First-principles data

crystal & symmetry & case & theory & remark & result \\
\hline
orthorhombic InGa$_4$Sb$_5$ & No. 44 & - & r2SCAN+D4 & doubtful: the gap is so narrow that the bands may be inverted & hole effective mass (harmonic mean over directions) 0.044 m₀ \\
tetragonal Sr$_2$Pt$_4$Ga$_3$Sn & No. 115 & Cd atom occupying a Sn lattice site, on 1 of 4 sublattice sites & r²SCAN & - & substitution energy E$_{sub}$ 0.5 eV \\
Ru5Rh3Co4 & P3m1 & Cu substituting for Co (next to 6 Co, 3 Rh and 3 Ru), 25% Cu & DFT-LDA & - & DOS within ~0.4 eV of E$_F$ 1.037 states/eV per atom; DOS spin polarization near E$_F$ -8.76 %; net spin magnetization integrated over the cell 4.466 Bohr magnetons; largest single-site spin moment (m$_{max}$) 1.710 Bohr magnetons \\
hexagonal Co$_3$Pd (10$\bar{1}$0) & No. 194 & slab thickness = 8.9 Å & r²SCAN & - & average distance from each atom to its closest neighbor 2.430 Å; z$_{max}$ − z$_{min}$ of the slab's atomic positions 7.568 Å; minimum distance between any two atoms 2.350 Å \\
triclinic SnGeSe$_2$Te$_2$ & No. 1 & - & GW (G₀W₀@r2SCAN) & - & E$_{onset}$ (α = 10 μm⁻¹) 2.015 eV; power reflection coefficient at 589 nm 39.20 %; refractive index at 589 nm 4.236; extinction coefficient at 589 nm 0.674; refractive index at 193 nm 1.788; extinction coefficient at 193 nm 2.297 \\
orthorhombic ZnSiN$_2$ & - & Fe atom occupying a Si lattice site, x_Fe = 12.5% & r²SCAN & - & cell parameter a 5.282 Å; b 6.241 Å; lattice constant c 5.058 Å; mean dopant-site bond length (CN = 4) 1.874 Å; change in average atomic volume 1.413 % \\
trigonal Zr$_2$Pd$_3$NiAl$_2$ & No. 156 & - & HSE & - & DOS within ~0.4 eV of E$_F$ 0.456 states/eV per atom \\
trigonal RbCrSe$_2$ & No. 164 & - & SevenNet-0 (machine-learned potential) & - & lowest zone-center optical phonon frequency (negative if imaginary) 60.57 cm⁻¹ \\
cubic YScAgZn & No. 216 & - & GGA-PBEsol & - & bulk modulus B 78 GPa \\
stannite Cu$_2$CdSnSe$_4$ & No. 121 & Sc atom occupying a Sn lattice site, on 1 of 4 sublattice sites & SevenNet-l3i5 (machine-learned potential) & - & substitution energy E$_{sub}$ -2.3 eV \\
hexagonal Sc$_6$PtSe$_2$ (10$\bar{1}$0) & No. 189 & slab thickness = 12.9 Å & r²SCAN & - & DOS within ~0.2 eV of E$_F$ 0.992 states/eV per atom \\
CrFe2Rh & I4/mmm & (100) surface, 3.6 Å film & GGA-PBEsol & - & DOS within ~0.2 eV of E$_F$ 1.623 states/eV per atom; DOS spin polarization near E$_F$ 19.66 %; largest single-site spin moment (m$_{max}$) 1.906 Bohr magnetons \\
monoclinic BaAs$_3$ (010) & No. 14 & slab thickness = 3.9 Å & GGA-PBEsol & - & surface energy σ 0.5 J/m² \\
orthorhombic Rh$_2$CoCu$_2$Al$_5$ (010) & No. 38 & slab thickness = 4.2 Å & r²SCAN & - & net magnetization 0.1 μB per atom \\
RhCo3Al4 & P4/mmm & - & DFT-LDA & - & DOS within ~0.4 eV of E$_F$ 0.459 states/eV per atom \\
rhombohedral CdAl$_4$Sb$_4$S & No. 160 & - & SevenNet-0 (machine-learned potential) & - & C$_{44}$ 14.83 GPa; Poisson's ratio ν$_H$ in the Hill approximation 0.344; aggregate compressional wave velocity V$_P$ 4.109 km/s; transverse wave speed c$_T$ in a polycrystalline solid 2.006 km/s; Debye temperature Θ$_D$ from the average sound velocity 217.3 K \\